CZTS in Pmn2$_{1}$; SCAN (remark: doubtful: it includes the strain energy of another functional's geometry); total energy with respect to the I$\bar{4}$ structure: 8.11 meV per atom
zinc indium selenide in Fd$\bar{3}$m; r2SCAN+D3(BJ) (remark: doubtful: it includes the strain energy of another functional's geometry); total energy with respect to the I$\bar{4}$ structure: 30.62 meV per atom
defect stannite zinc thiogallate; DFT-LDA (remark: doubtful: it includes the strain energy of another functional's geometry); total energy with respect to the I$\bar{4}$ structure: 5.66 meV per atom
LiH2N in Fddd; PBE+D3(BJ); total energy with respect to the I$\bar{4}$ structure: 0.88 meV per atom
stannite silver zinc tin sulfide; r2SCAN+D3(BJ)-ATM; total energy with respect to the I$\bar{4}$ structure: 19.34 meV per atom
aluminum phosphate in P2$_{1}$; GGA-PBEsol (remark: doubtful: it includes the strain energy of another functional's geometry); total energy with respect to the I$\bar{4}$ structure: 3.05 meV per atom